{"formula": "rubidium lead oxide Rb₂PbO₃", "sg": "Pnma, #62", "case": "v_O center, 8d site (0.01, 0.12, 0.73)", "xc": "r2SCAN with HSE06 band edges", "remark": "further charges may be stable", "transition level above valence band (+2/+1) [eV]": 1.32, "transition level below conduction band (+2/+1) [eV]": 1.41, "transition level above valence band (+1/0) [eV]": 1.59, "transition level below conduction band (+1/0) [eV]": 1.15}
{"formula": "hafnium(IV) silicate (HfSiO₄)", "case": "vacancy-mediated nitrogen diffusion on the oxygen sublattice, zircon-type, q=+1", "xc": "DFT (r2SCAN)", "remark": "In r2SCAN a form with the empty site further from the guest, or the host further rearranged, lies up to 0.4 eV below the lowest compact form; this method missed its lab check", "migration barrier (along [1 0 0]) [eV]": 2.16}
{"formula": "silver zinc fluoride Ag₂Zn₃F₈", "sg": "C2/m, #12", "case": "v_F center, 8j, frac. coords. 0.1 0.22 0.19", "xc": "hybrid DFT (HSE06)", "transition level above valence band (+1/-1) [eV]": 2.74, "transition level below conduction band (+1/-1) [eV]": 0.86}
{"formula": "BaSb2O6", "sg": "P-31m", "case": "Sb vacancy", "xc": "hybrid DFT (HSE06)", "transition level above valence band (-4/-5) [eV]": 4.55, "transition level below conduction band (-4/-5) [eV]": 0.28}
{"formula": "MgMoO₄·H₂O", "sg": "P-1, #2", "case": "Hᵢ center, in the growth limit that most favours this defect", "xc": "r2SCAN with HSE06 band edges", "formation energy with Fermi level in mid gap [eV]": 0.47}
{"formula": "AgIr(SO₄)₂", "sg": "C2/m, #12", "case": "F_O center, Wyckoff position 4i (0.29, 0, 0.89)", "xc": "hybrid DFT (HSE06)", "transition level above valence band (+1/-1) [eV]": 1.66, "transition level below conduction band (+1/-1) [eV]": 1.96}
{"formula": "Co-Ni-Al compound CoNiAl₂", "sg": "P4/mmm, #123", "case": "(102) face, outermost layer CoNiAl₂, subsurface CoNiAl₂", "xc": "DFT (r2SCAN)", "outer atoms move out from slab middle (Al) [Å]": 0.05, "outer atoms move out from slab middle (Co) [Å]": -0.01, "outer atoms move out from slab middle (Ni) [Å]": -0.12}
{"formula": "titanium vanadium telluride TiV₂Te₆", "sg": "P-1, #2", "xc": "r2SCAN+rVV10", "layer net moment [μB per formula unit]": 2.8, "layer thickness between outermost nuclei [Å]": 3.61, "layer spacing in the crystal [Å]": 6.92, "shortest contact between layers [Å]": 4.00}
{"formula": "hafnium zirconate (HfZrO₄)", "sg": "Pc, #7", "case": "v_Hf–v_O center, chemically ordered alloy", "xc": "PBE0", "remark": "v_Hf–v_O(-6) may not be converged; v_Hf can rearrange into a lower defect", "binding energy (positive if they attract) (v_Hf(-4) + v_O(-2) → v_Hf–v_O(-6)) [eV]": -0.44}
{"formula": "strontium aluminum oxide Sr₂Al₂O₅", "sg": "Ima2, #46", "case": "Oᵢ center", "xc": "r2SCAN with HSE06 band edges", "remark": "further charges may be stable", "emission width at 300 K (electron capture at charge -1) [eV]": 0.75}
{"formula": "CaIn2P2", "sg": "P63/mmc", "case": "Ca vacancy, in the growth that favours it most", "xc": "r2SCAN with HSE06 band edges", "remark": "further charges may be stable", "formation energy with Fermi level in mid gap [eV]": 0.36}
{"formula": "SiC", "case": "S migration by the interstitial mechanism, 3C, charge +2", "xc": "CCSD(T) embedded in RPA+", "remark": "this method missed its lab check", "migration barrier (in all three dimensions) [eV]": 2.37}
{"formula": "gadolinium orthovanadate (GdVO₄)", "sg": "I4₁/a, #88", "case": "(101) face, outermost layer Gd, subsurface O, from the bulk band edges", "xc": "hybrid DFT (HSE06)", "ionization energy [eV]": 6.75}
{"formula": "titanium tin nitride Ti₆Sn₂N", "sg": "P-3m1, #164", "case": "(10-10) face, outermost layer TiSn, subsurface 2 Ti", "xc": "DFT (r2SCAN)", "surface energy [J/m2]": 1.47}
{"formula": "MnGe₂F₆(001) slab", "sg": "C2/c, #15", "case": "outermost layer F, subsurface GeF₂", "xc": "r2SCAN+U", "tensile surface stress averaged over directions [N/m]": 0.4}
{"formula": "calcium hafnium oxide Ca₂HfO₄", "sg": "Pbam, #55", "case": "Hᵢ center, in the growth limit that most favours this defect", "xc": "r2SCAN with HSE06 band edges", "formation energy with Fermi level at valence band top (charge +1) [eV]": -1.65, "formation energy with Fermi level at valence band top (charge -1) [eV]": 5.28}